Computed values

| formula | symmetry | case | experiment | theory | remark | result |
|---|---|---|---|---|---|---|
| α-NaOH | - | - | - | HSE06@PBE | - | theoretical smallest direct gap 4.579 eV |
| InP | P6₃/mmc, No. 194 | - | - | RPBE | - | density of states within about 0.2 eV of the Fermi level 0.373 states/eV per atom; mean Fermi velocity 6.249 10⁵ m/s; energy relative to the zinc blende structure 346.6 meV/atom |
| InCuO | C2/c, No. 15 | - | - | PBEsol | - | formation energy -0.46 eV per atom |
| Ni₂Ge | P6₃/mmc, No. 194 | on the lattice of Ni2In | - | LDA | - | density of states within about 0.2 eV of the Fermi level 0.721 states/eV per atom; largest spin moment on one atom 0.000 μB |
| In₂TeS | R3̄m, No. 166 | - | - | PBE | - | volume 26.7 Å³ per atom |
| SnSiO₄ | C2, No. 5 | - | - | PBE | - | transverse speed of sound in a polycrystal 2.218 km/s; elastic Debye temperature 277.8 K |
| Ti₃HfCN₃ | R3m, No. 160 | -1% biaxial strain in the (0001) plane | - | optB88-vdW | - | density of states within about 0.2 eV of the Fermi level 0.356 states/eV per atom; energy relative to the unstrained cell 3.729 meV/atom; mean in-plane stress, positive in tension -5.704 GPa |
| Li3TaTe4 | Pm-3m | - | - | LAK | - | density of states within about 0.2 eV of the Fermi level 0.622 states/eV per atom |
| RhCu3 | Cmme | - | - | PET-OMat-S (machine-learned potential) | without LO-TO splitting | highest zone-center phonon frequency 248 cm⁻¹ |
| ScInN2 | R-3m | - | - | PBEsol | - | lattice constant a 3.248 Å; lattice constant c 15.55 Å; density 6.582 g/cm³; mean distance to the nearest neighbour 2.261 Å |
| Al₂NCl | - | two-dimensional crystal, +1.5% biaxial strain in its plane | - | PBE | - | electron affinity 2.85 eV |
| KSbO3 | R-3 | +6.75% shear strain between [0001] and [11-20] | - | HSE06+D3(BJ)-ATM | - | theoretical band gap 4.20 eV |
| rutile SnO₂ | - | - | band gap = 3.5 eV (n-type electrode) | GW (G0W0@PBE) | - | theoretical band gap 2.34 eV |
| Ge₃SiO₈ | C2/m, No. 12 | +0.75% uniaxial strain along [100] | - | PET-OMat-S+D3(BJ) (machine-learned potential) | - | energy relative to the unstrained cell 0.293 meV/atom; uniaxial stress, positive in tension 1.370 GPa |
| SrCaSn₂O₆ | Fm3̄m, No. 225 | at 2.5 GPa | - | PBE+D3 | - | mean electron effective mass 0.17 electron masses |
| Cd₂Zn₃Te₅ | R3m, No. 160 | - | Cd0.4Zn0.6Te (alloy, zinc blende, F-43m): optical gap = 1.7 eV (film, direct; thermally evaporated, annealed at 400 C in Ar, UV-VIS-NIR spectroscopy) | PW91 | - | theoretical band gap 0.81 eV |
| Ni3Al4 | C2/m | +1% uniaxial strain along [001], other dimensions held | - | PBE | - | density of states within about 0.2 eV of the Fermi level 0.505 states/eV per atom; energy relative to the unstrained cell 0.641 meV/atom; uniaxial stress, positive in tension 1.584 GPa |
| Ta₃Zr₂CrN₆ | P3m1, No. 156 | - | - | PBE | - | density of states within about 0.4 eV of the Fermi level 0.421 states/eV per atom; spin polarisation near the Fermi level 12.82 %; largest spin moment on one atom 2.228 μB |
| Ba₂CuTeSe₆ | I4/m, No. 87 | at 0.5 GPa | - | r2SCAN | - | density of states within about 0.2 eV of the Fermi level 0.231 states/eV per atom |
| InScO3 | R3m | - | - | PBE | - | density 4.703 g/cm³; mean distance to the nearest neighbour 2.033 Å; lattice constant a 5.768 Å; lattice constant c 7.639 Å; mean distance from the Sc site to its 6 nearest neighbours 2.115 Å |
| LaPd₂Ge₂ | I4/mmm, No. 139 | - | - | r2SCAN | - | volume 19.5 Å³ per atom |
| In₂GaAlN₄ | P2₁, No. 4 | +1.5% shear strain between [100] and [010] | - | r2SCAN | - | energy relative to the unstrained cell 0.668 meV/atom; shear stress 1.093 GPa |
| LaGdB₁₂ | Fm3̄m, No. 225 | - | - | MACE-MPA-0 (machine-learned potential) | - | volume 10.2 Å³ per atom |
| BiVN2F2 | Cmmm | - | - | PBE | - | volume 14.1 Å³ per atom |
| CsSrWNbO₆ | F4̄3m, No. 216 | - | - | SevenNet-l3i5 (machine-learned potential) | - | lowest optical phonon at the zone centre (negative if imaginary) 36.69 cm⁻¹ |
| SrCuF3 | P2/m | - | - | HSE06+D3(BJ) | - | theoretical band gap 4.00 eV |
| Ca₂PbHf₃O₉ | P4/mmm, No. 123 | - | - | r2SCAN | doubtful: it includes the strain energy of another functional's geometry | formation energy -3.34 eV per atom |
| MoAg | Cmmm, No. 65 | - | - | PBE | doubtful | mean Fermi velocity 5.034 10⁵ m/s |
| MoMnNi₂ | Pmmm, No. 47 | - | - | MACE-MPA-0 (machine-learned potential) | not the ground state | elastic Debye temperature 447.4 K |
| Ga₂CO | P3m1, No. 156 | - | - | SevenNet-l3i5 (machine-learned potential) | - | elastic constant C44 50.99 GPa; Poisson's ratio (Hill average) 0.323; longitudinal speed of sound in a polycrystal 6.148 km/s; transverse speed of sound in a polycrystal 3.141 km/s; elastic Debye temperature 447.6 K |
| WMo3S8 | Pmm2 | +3.6% shear strain between [100] and [010] | - | PBE+D3(BJ) | - | energy relative to the unstrained cell 1.400 meV/atom; shear stress 0.686 GPa |
| AsB₃O₆ | C2, No. 5 | - | - | LAK | - | formation energy -2.25 eV per atom |